Crystal & Symmetry & System & Method & Remark & γ_surf [J m⁻²] \\
\hline
Sc₂S₃ & No. 167 & (101̄0) face, 3.7 Å film & PET-MAD-S 1.6+D3(BJ) (machine-learned potential) & - & 0.66 \\
SrNi₂Ge & No. 166 & (112̄0) face, 8.2 Å film & DFT-HSE06 & doubtful: it includes the strain energy of another functional's geometry & 1.21 \\
MnFeAl2 & Fm-3m & (110) surface, 4.1 Å film & DFT-PBEsol & - & 1.91 \\
PtCu5Zn6 & Immm & (001) surface, 5.7 Å film & MACE-MPA-0 (machine-learned potential) & - & 1.18 \\
AuIn & No. 194 & (101̄0) face, 14.9 Å film & PET-OMat-S (machine-learned potential) & - & 0.46 \\
CdGa4Sb4S & R3m & (11-20) surface, 8.6 Å film & MACE-MPA-0+D3(BJ) (machine-learned potential) & - & 0.59 \\
Ag₃GaAl₂ & No. 59 & (010) face, 13.1 Å film & DFT-HSE06 & doubtful: it includes the strain energy of another functional's geometry & 0.94 \\
full-Heusler TiCo₂Si & - & (110) face, 8.0 Å film & PET-OMat-S (machine-learned potential) & - & 1.78 \\